DFT results

[DFT (PBEsol)] fluorinated α-Al2O3(1-102), with 8.2 terminal F and 8.2 bridging F per nm², band of the Al-F stretch of F bonded to Al (the lower in wavenumber of 2 such; 9 modes per cell), 1.2 nm² per periodic cell (remark: not checked against measurements): IR band intensity per simulation cell (electric field along the surface normal) = 0.0 km/mol
[r2SCAN-D4//ωB97X-D3(BJ)] the gas-phase oxidative addition Ir(acac) + NH3 → IrH(acac)(NH2), acac: acetylacetonate (remark: the same calculation in ωB97M-V missed its lab check on activation energies): singlet TS enthalpy relative to isolated reactants (T = 298 K) = -84.9 kJ/mol
[r2SCAN+rVV10] O-deficient, Sc-doped monoclinic HfO₂ (P21/c), 6.25% of cation sites holding Sc and 1.56% of O sites empty for charge neutrality, Hf₃₀Sc₂O₆₃ SQS supercell, one configuration, matched to the polar phase's (111) plane at +1% biaxial strain, own lowest-energy orientation (remark: not checked against measurements): direction-averaged clamped-strain static permittivity = 18.1, ε⊥ at constant strain (long axis ≈55°, twofold axis ≈55° to the film normal, normal within the obtuse monoclinic angle) = 19.2, average high-frequency dielectric constant ε∞ = 4.70, lowest principal static dielectric constant at constant strain = 15.8, intermediate principal clamped static permittivity ε^S = 18.7, highest principal static k value at fixed strain = 19.7
[HSE06-D3//r2SCAN+rVV10] Hf(OEt)4 adsorbed on α-cristobalite SiO2(101) with 2.4 OSiMe3 and 2.4 OH per nm², coverage 0.61 × 10¹⁴ cm⁻², molecular state (remark: not checked against measurements; one of several forms of this termination; counts from the monomer, though the vapour can be largely dimers): binding energy to the surface (negative if bound) = -1.06 eV
[HSE06 on r2SCAN geometries] low-density amorphous InGaZnO₄ (5.24 g/cm³), In atom (bonded to 4 O; to 5 O without the defect; 3.24 Å from the defect) at interstitial H (charge -1; as a hydroxyl; nearest metals Zn at 2.7 Å, In at 2.7 Å, Ga at 3.0 Å, Ga at 3.1 Å and In at 3.2 Å) (remark: such values missed their lab check, which had only other elements; a learned potential made the glass; metals trap two of the electrons, and in HSE06 such forms are almost never as stable as charge +1; includes a lasting rearrangement of the glass): ¹¹⁵In quadrupole coupling C_Q (eQV_zz/h) = -182 MHz
[G₀W₀@r2SCAN + r2SCAN relaxation energies] magnesium monoxide, B_Mg center (remark: the host's gap may be too narrow; not converged with the cell's size; not checked against measurements): (+1/0) level relative to the valence band maximum = 6.60 eV, (0/-1) level relative to the valence band maximum = 7.00 eV
[LDA on r2SCAN+rVV10 geometries] wurtzite AlN(0001) capacitor with short-circuited Pd(111) electrodes, 8 cation layers thick, fcc Pd strained to match the film, abrupt interfaces, single domain (remark: not checked against measurements): E⊥ in the film (normal to the film plane, negative if opposing P) = -2.2 MV/cm
[DFT (PBEsol)] Y-substituted GaN in the rocksalt structure (Y cation-site fraction 25%), fully relaxed, single Ga₃₆Y₁₂N₄₈ SQS (remark: the same calculation in r2SCAN+rVV10 missed its lab check): energy relative to the wurtzite phase = 482.7 meV per formula unit
[PBE0-D3(BJ)/SMD//B3LYP-D4 with 12 explicit outer waters] deprotonation of [Co(C₂H₇NO)(H₂O)₄]²⁺ in water to give [Co(C₂H₇NO)(OH)(H₂O)₃]⁺ and H⁺, ligand, in any protonation state: ethanolamine (remark: the same calculation in ωB97M-V/SMD missed its lab check; the method's mean absolute error on like measurements is 2.2 log units): pKa value at 25 °C = 6.0
[ωB97X-D3(BJ)] gaseous Ni(SiH3)Cl: electric dipole moment = 3.02 D
[LC-ωPBE-D3(BJ)/SMD//B3LYP-D4 with no outer waters and a literature proton hydration energy] deprotonation of [Mn(NH₂OH)(H₂O)₅]²⁺ in water to give [Mn(NH₂OH)(OH)(H₂O)₄]⁺ and H⁺, ligand, in any protonation state: hydroxylamine (remark: the same calculation in ωB97M-V/SMD missed its lab check; the method's mean absolute error on like measurements is 4.1 log units): pKa value at 25 °C = 8.5
[ωB97M-V//r2SCAN+rVV10] a-Ta₂O₅ (4.7 OH/nm²) bearing O-MoO₂Cl* from O-H* + MoO₂Cl₂ → O-MoO₂Cl* + HCl, reaction MoO2Cl* + H2 → MoHOCl(OH)*, in-plane cell area 1.27 nm² (remark: not checked against measurements; one patch of a glass that a learned potential made; the adsorbed and transition states count from slightly different forms of the surface; the precursor's own reaction is doubtful; the reference surface relaxed to a lower form; the slab has a lower form): surface reaction barrier starting from the adsorbed state = 1.69 eV
[r2SCAN-D4//ωB97X-D3(BJ)] the gas-phase dissociation GaMe2(NEtMe) → GaMe2 + NEtMe (remark: not checked against measurements): D_0 = 3.15 eV
[rev-vdW-DF2] MoO2Br2 adsorbed on Mo(110) precovered with 10.7 Si per nm², 1.12 nm² cell (remark: this method missed its lab check on clean surfaces; an adsorbed state may be short-lived): ΔE_ads (negative for stable adsorption) = -2.38 eV
[r2SCAN on r2SCAN+rVV10 geometries] clean TiN(100), surface N atom (bonded to 5 Ti, and to Si of the adsorbate; 0.2 Å above the adsorbate-free surface's top heavy atom) beside intact adsorbed SiHCl3, surface concentration Γ = 0.86 nm⁻² (remark: at best metastable, as a reacted form is lower): ground-state Bader charge of N = -2.07 e, N Bader charge (core-hole state, incl. hole charge) = -1.65 e
[r2SCAN-D4//ωB97X-D3(BJ)] gas-phase dissociative ionization e⁻ + AlBr3(PMe3) → AlBr3⁺ + PMe3 + 2 e⁻ (remark: not checked against measurements): 0 K thermochemical limit for the reaction = 11.88 eV
[r2SCAN meta-GGA] carbon (Fd-3m), Li_C center, charge state +1, 2 unpaired electrons, off-center Li: off-centre shift of lithium relative to the lattice site = 0.54 Å
[CCSD(T)//ωB97X-D3(BJ)] dissociative electron attachment to gas-phase ReO(NH₂) yielding O⁻ and Re(NH₂) (remark: not checked against measurements; some of this molecule's thresholds have a large triples correction): 0 K thermochemical limit for the reaction = 5.37 eV
[rev-vdW-DF2] PtCl₂(CO)₂ adspecies on the Si-terminated (011) surface of PtSi (cell axes b < a < c) (remark: a pose with a barely broken bond is lower; some starts fell apart, so it may be short-lived): ΔZPE_ads = -0.02 eV, q_ads (Bader) = -1.35 e, change in work function due to adsorption of one adsorbate per 1.58 nm² = 0.31 eV, wavenumber of the stiffest harmonic adsorbate mode = 2069 cm^-1
[RPBE//rev-vdW-DF2] CH₃N(CH)CH₂ on the Al/Ir-terminated (110) surface of IrAl (remark: the same calculation in rev-vdW-DF2 missed its lab check): E_f [CH₄(g)/NH₃(g)/H₂(g) reference] = 3.64 eV
[rev-vdW-DF2] SiH₂F₂(ads) → SiH₂F(ads) + F(ads) on Si-terminated tetragonal MoSi₂(112) (remark: this method missed its lab check): energy barrier for the surface reaction from the adsorbed initial state = 0.75 eV, apparent activation energy relative to the gas-phase reactant = 0.50 eV
[HSE06 on r2SCAN+rVV10 geometries] polar orthorhombic (Pca2_1) Hf₀.₅Zr₀.₅O₂, W on 12.5% of cation sites, compensating cation vacancies on 6.25% of cation sites, fully relaxed, single Zr₁₄Hf₁₂W₄O₆₄ SQS (remark: not checked against measurements; the polar phase is strongly distorted): calculated VBM–CBM gap (counting any defect levels) = 3.89 eV
[r2SCAN ΔSCF on r2SCAN+rVV10 geometries] adsorbate-free Cu(111), surface Cu atom (bonded to 9 Cu, and to Al of the adsorbate; level with the adsorbate-free surface's top heavy atom; one of 2 alike) beside intact adsorbed AlEt3, surface concentration Γ = 1.14 nm⁻² (remark: its lab check passed, but had no case like this): Fermi-referenced Cu 2p3/2 XPS binding energy calibrated to a single measured peak = 932.75 eV, Cu 2p3/2 CLS relative to the substrate component = -0.05 eV, ΔBE_initial(Cu 2p3/2) vs. substrate peak = -0.09 eV, core-hole screening contribution to the Cu 2p3/2 BE shift relative to the substrate signal = 0.04 eV
[HSE06 on r2SCAN+rVV10 geometries] polar orthorhombic (Pca21) Hf0.5Zr0.5O2 with Y on 6.25% of the cation sites and compensating vacancies on 1.56% of the O sites, (001) film at -2% biaxial strain, one quasi-random Hf15Zr15Y2O63 cell, uniform polarization reversal with the polar and spacer layers swapping roles (remark: not checked against measurements): ΔEsw (switching barrier) = 48.3 meV per formula unit